Simulation summary

Q: What does r2SCAN give for a (211)-oriented surface of BC8 elemental silicon (terminated by half a plane of Si over Si)?
A: The outer atoms move out from slab middle (Si) is -1.09 Å.

Task: estimate the r²SCAN+rVV10 result for a (110)-oriented surface of Sb₂Se₃ (antimony(III) selenide) (Fdd2) (terminated by SbSe over Se).
Answer: outer atoms move out from slab middle (Sb) -0.01 Å and outer atoms move out from slab middle (Se) 0.03 Å

Q: What does r²SCAN+rVV10 give for a (001)-oriented surface of Ge₄Te₃Se (P2/c) (terminated by 2 Ge over Te₃Se)?
A: The outer atoms move out from slab middle (Ge) is -0.28 Å.

Q: What does r2SCAN give for a (0001)-oriented surface of Zr₅GeSb₃ (P6₃/mcm) (terminated by half a plane of Zr₂Ge over Zr₃Sb₃)?
A: The outer atoms move out from slab middle (Zr) is -0.21 Å and the outer atoms move out from slab middle (Ge) is -0.13 Å.

Q: What does r²SCAN+U give for a (111̄)-oriented surface of MoSi₂O₆ (C2/c) (terminated by O over Si)?
A: The outer atoms move out from slab middle (O) is -0.18 Å.

Task: estimate the r²SCAN+rVV10 result for a (100)-oriented surface of MgHg₄S₅ (I4̄m2) (terminated by MgHg₄S₅ over MgHg₄S₅).
Answer: outer atoms move out from slab middle (Mg) -0.41 Å and outer atoms move out from slab middle (Hg) -0.55 Å

Task: estimate the r2SCAN result for a (111)-oriented surface of CaPb₃ (Pm3̄m) (terminated by CaPb₃ over CaPb₃).
Answer: outer atoms move out from slab middle (Ca) -0.13 Å and outer atoms move out from slab middle (Pb) -0.02 Å

Q: What does r2SCAN give for a (101̄1)-oriented surface of Hf₂NbC₃ (P3̄m1) (terminated by half a plane of Nb over C)?
A: The outer atoms move out from slab middle (Nb) is -0.20 Å.